Computed values

formula, symmetry, theory, result
Rh2Tc, P6_3/mmc, DFT-r2SCAN, intrinsic resistivity at 300 K 11.6 μΩ-cm
KHCl2, I4/mcm, DFT-r2SCAN, ρ 1.96 g/cm3; signed distance to the hull of all other phases (positive above) -22 meV per atom
CHAsO, Pmn2_1, the Bethe-Salpeter equation (on r²SCAN's bands), BSE-calculated electron–hole binding energy of the lowest-lying spin-singlet exciton 0.440 eV; total oscillator strength of the first bright excitonic transition 0.95 per nm³; oscillator strength of the first bright exciton along its strongest polarization direction 2.9 per nm³; E(S_1) − E(T_1) 34.6 meV
Sr5Sb2O2, Pbam, r²SCAN+rVV10, calculated E_g^dir 1.31 eV